| Crystal | Theory | Activation energy for hole capture [eV] | Decimal logarithm of the coefficient of hole capture [cm³/s] |
|---|---|---|---|
| Be incorporated into GaN | VASP (PBE+U) | 0.0176 | -4.56 |